Computed values

[PET-OMat-S (machine-learned potential)] Ta2W3Mo (Amm2, no. 38): bulk modulus = 252 GPa
[r²SCAN] AgCu2SbS4 (I-42m, no. 121): bulk modulus = 70 GPa